Within DFT-r2SCAN, a (1 0 0)-oriented Gd2S3-type Sc2O3 surface [Pnma, no. 62] is found to have an ionization potential of 6.90 eV.
Within DFT-r2SCAN, a (1 1 0)-oriented ordered Mg0.5Zn0.5S surface [Pna21, no. 33] is found to have an ionization potential of 6.74 eV.
The (010) surface of GaAlTe3 [Cc] was studied in DFT-r2SCAN, where its ionization potential equals 5.19 eV.
Within DFT-r2SCAN, a (1 0 0)-oriented Zn2GaO2N surface [Cmc21, no. 36] is found to have an ionization potential of 5.74 eV.
a (1 1 -1)-oriented LaCuTeS surface [P21/c, no. 14] was studied in DFT-r2SCAN, where its ionization potential equals 4.73 eV.
Within DFT-r2SCAN, the (11-3) surface of Sr2EuSbO6 [P21/c] is found to have an ionization potential of 5.23 eV.
Within DFT-r2SCAN, a (1 0 0)-oriented Ruddlesden-Popper Ca3Ti2O7 surface is found to have an ionization potential of 4.61 eV.
Within DFT-r2SCAN, the (20-1) surface of InGeO3 [C2/m] is found to have an ionization potential of 5.65 eV.
a (1 0 0)-oriented crednerite CuMnO2 surface was studied in DFT-r2SCAN, where its ionization potential equals 5.08 eV.
a (1 1 0)-oriented Y3AlS6 surface [Cmc21, no. 36] was studied in DFT-r2SCAN, where its ionization potential equals 5.94 eV.
The (112) surface of In2SnO5 [I41/amd] was studied in DFT-r2SCAN, where its ionization potential equals 7.30 eV.
a (1 0 0)-oriented β-BeO surface was studied in DFT-r2SCAN, where its ionization potential equals 7.20 eV.
Within DFT-r2SCAN, the (010) surface of NiWO4 [P2/c] is found to have an ionization potential of 6.49 eV.
a (01-18)-oriented LaPr3Al4O12 surface [R32, no. 155] was studied in DFT-r2SCAN (remark: 4f levels left out), where its ionization potential equals 6.55 eV.
a (1 1 6)-oriented La2MoO6 surface [I41/acd, no. 142] was studied in DFT-r2SCAN, where its ionization potential equals 6.33 eV.
Within DFT-r2SCAN, a (1 0 0)-oriented olivine Co2SiO4 surface is found to have an ionization potential of 4.72 eV.
Within r2SCAN+rVV10, the (011) surface of ZnCrO4 [Cmcm] (no spin) is found to have an ionization potential of 7.95 eV.
Within DFT-r2SCAN, a (1 1 0)-oriented ZrSi2O6 surface [C2/c, no. 15] is found to have an ionization potential of 7.16 eV.
a (1 0 -1)-oriented Li4CoTeO6 surface [C2, no. 5] was studied in DFT-r2SCAN, where its ionization potential equals 4.65 eV.